r2SCAN gives the (100) surface of Cu2SiO3 [Cmc21] (remark: may be polar) a surface energy of 2.62 J/m2.

r2SCAN+rVV10 predicts that the (0 0 1) surface plane of CsGaSe2-mC64 has an ionization potential of 4.76 eV.

HSE06 gives RbPb2I4Br [P21/c] a theoretical band gap of 3.30 eV.

HSE06+D3 gives thorium tin oxide (ThSnO4) [P2/c] a theoretical least direct gap of 4.89 eV and a density of 8.64 g/cm³.